At the r²SCAN+D3(BJ)-ATM level, Sr4Hf3TiO11 (Pm) (remark: doubtful: it includes the strain energy of another functional's geometry) shows an energy of mixing from Sr4Ti4O11 and Sr4Hf4O11 in the Pmm2 structure of 8.025 meV/atom.
According to HSE06, Sr4HfTi3O11 (Pm) (remark: doubtful: it includes the strain energy of another functional's geometry) has an energy of mixing from Sr4Ti4O11 and Sr4Hf4O11 in the Pmm2 structure of -3.433 meV/atom.